First-principles data

PET-MAD-S 1.6 (machine-learned potential) predicts that orthorhombic La2GaAl4Si (Amm2) has a transverse speed of sound in a polycrystal of 2.866 km/s and an elastic Debye temperature of 339.2 K. r²SCAN+D3(BJ) gives a two-dimensional crystal of monoclinic Mo2ReS4Se2 (Cm) (1 layer) a formation energy of -0.65 eV/atom. PBEsol predicts that Sc substituting for Ta in Ta2Nb2Ru (I4/mmm) (1 in 10) has a density of states within about 0.4 eV of the Fermi level of 0.688 states/eV per atom. EV93 predicts that a neutral Al monovacancy (site 1 of 4) in monoclinic GaAl4B3N8 (Cm) (32-atom cell) (remark: doubtful: the cell, or its vacuum, may be too small for this result) has a theoretical widest gap near the Fermi level of 2.714 eV and a theoretical gap between filled and empty levels of 0.491 eV.